Calculated properties

clean Ge(001)-(2×1) apart from the reaction site, reaction NH2* → NH* + H* (decomposition of an adsorbed fragment; the group's H moves to a surface Ge atom that is three or more bonds from its site, and its N atom bonds to a surface Ge atom that is bonded to its site) at the two atoms of one dimer (Ge-NH2 and Ge-H), 2.56 nm² cell by r²SCAN+rVV10 → d(H-Ge) of the new bond, product 1.54 Å, d(N-Ge) of the new bond, product 1.85 Å